Calculations on monoclinic YTa3O9 (P21/m, #11) with r2SCAN yield a total magnetic moment per atom of 0.00 Bohr magnetons per atom. Calculations on orthorhombic Mo4N3 (Imm2, #44) with r2SCAN yield a formation energy of -0.46 eV per atom. With r²SCAN+DMFT at 600 K with a fixed double counting, we obtain for Ti2NbZn (P4/mmm) (double counting: fixed, bands: r2scan, kelvin: 600) a proportion of states on the magnetic ions at the poorer edge of the DMFT band gap, defined as 0 if the gap is absent or set by a broad band of 0.00 %. With r2SCAN, we obtain for rhombohedral Tl2Sr(CO3)2 (0001) (R-3m, #166) a surface energy γ of 0.14 J/m^2.